First-principles data

formula & symmetry & method & result \\
\hline
Ca2Ga3Pt4Sn & P-4m2, No. 115 & DFT-r2SCAN & Bader partial charge averaged over Ca sites 1.47 e; Bader partial charge averaged over Pt sites -1.23 e; Bader partial charge averaged over Ga sites 0.47 e; Bader partial charge averaged over Sn sites 0.59 e \\
Ni8Sc3Sn & P3m1, No. 156 & DFT-r2SCAN & theoretical band-gap energy (incl. SOC) 0.00 eV \\
C5H5NO4S & P212121 & DFT-HSE06 & theoretical band gap 5.2 eV \\
AgK5O2Te & P4/mmm, No. 123 & r2SCAN+rVV10 shifted to the HSE06 gap & energy at which direct absorption first reaches 1 per micrometre 3.23 eV; theoretical absorption threshold measured from the band-gap energy 0.59 eV; energy at which direct absorption first reaches 10 per micrometre 3.90 eV; direct absorption coefficient at 589 nm 0.00 per μm; ideal PCE at 0.5 μm absorber thickness (direct transitions only) 2.5 % \\